DFT results

According to DFT-r2SCAN, the Ni7O8(211) surface (Fm-3m, no. 225) has an ionization potential of 5.12 eV.

At the DFT-r2SCAN level, the (010) surface of AuVO3 (Fmmm) shows an ionization potential of 5.67 eV.

According to DFT-r2SCAN, the (21-1) surface of CoAl(BO3)2 (P21/c) (no spin) has an ionization potential of 7.03 eV.

In the lab, MoO3 (Pnma) shows an ionisation energy of 9.5 eV. At the r²SCAN+rVV10 level, the MoO3-II(001) surface (P21/m, no. 11) shows an ionization potential of 8.88 eV.

At the DFT-r2SCAN level, the LiTaO2(0001) surface (P63/mmc, no. 194) shows an ionization potential of 1.60 eV.

According to r²SCAN+rVV10, the BiInTe(001) surface (Pnma, no. 62) has an ionization potential of 5.06 eV.

According to DFT-r2SCAN, the Li2SiO3(10-1) surface (C2/m, no. 12) has an ionization potential of 6.10 eV.

According to DFT-r2SCAN, the chalcopyrite MgSnSb2(110) surface has an ionization potential of 5.05 eV.

At the DFT-r2SCAN level, the AgZn2AlTe4(102) surface (I-42m, no. 121) shows an ionization potential of 5.44 eV.

At the r²SCAN+rVV10 level, the V3SbO10(112) surface (P4/n, no. 85) shows an ionization potential of 8.42 eV.

According to DFT-r2SCAN, the (010) surface of OsSi2S2 (P21/c) has an ionization potential of 5.25 eV.

At the DFT-r2SCAN level, the Fe2SnS4(201) surface (P-42m, no. 111) shows an ionization potential of 5.44 eV.

According to r²SCAN+rVV10, the Ba2Bi6O8Se3(001) surface (P-4m2, no. 115) has an ionization potential of 4.52 eV.

According to r²SCAN+U, the CaNb2O6(10-1) surface (C2/m, no. 12) has an ionization potential of 7.03 eV.

At the r²SCAN+rVV10 level, the (11-20) surface of CdGa4Sb4Se (R3m) shows an ionization potential of 4.92 eV.

According to DFT-r2SCAN, the quartz-type GeO2(0001) surface has an ionization potential of 8.71 eV.

According to DFT-r2SCAN, the (21-34) surface of Sc3GaO6 (R-3) has an ionization potential of 5.66 eV.

According to r²SCAN+rVV10, the (10-1) surface of Na2InAlSn4 (P21) has an ionization potential of 4.02 eV.

According to r²SCAN+rVV10, the Al5BiSb4(11-20) surface (R3m, no. 160) has an ionization potential of 4.95 eV.

According to r²SCAN+U, the (001) face of BaCuO2(O2) (P-1, no. 2) has an ionization potential of 4.72 eV.

At the r²SCAN+rVV10 level, the (001) surface of CsAlTe2 (C2/c) shows an ionization potential of 4.60 eV.

According to r²SCAN+rVV10, the ordered Cd0.5Zn0.5As2(100) surface (P21/c, no. 14) has an ionization potential of 4.41 eV.

At the DFT-r2SCAN level, the TlSc3Te5(100) surface (C2/m, no. 12) shows an ionization potential of 4.99 eV.

According to DFT-r2SCAN, the BaMgPd2O6(0001) surface (P-31m, no. 162) has an ionization potential of 2.76 eV.

At the DFT-r2SCAN level, the (10-11) surface of Sn2SbTe3 (P-3m1) shows an ionization potential of 4.43 eV.

According to r²SCAN+U+rVV10, the Ni2MnCl6(0001) surface (P-3m1, no. 164) has an ionization potential of 7.13 eV.

According to r²SCAN+D4, the 2H-VTe2(0001) surface has an ionization potential of 5.31 eV.

According to DFT-r2SCAN, the (001) surface of Te5Se (P2/c) has an ionization potential of 5.08 eV.

At the DFT-r2SCAN level, the Pb4La4Ti7O24(0001) surface (P-3, no. 147) shows an ionization potential of 5.08 eV.

According to DFT-r2SCAN, the Ba2Sc2SnS6(10-1) surface (P-1, no. 2) has an ionization potential of 4.52 eV.

At the r²SCAN+rVV10 level, the ZrBr2(0001) surface (R-3m, no. 166) shows an ionization potential of 3.85 eV.

At the DFT-r2SCAN level, the GdBiFe2O6(010) surface (Pmn21, no. 31) shows an ionization potential of 5.59 eV.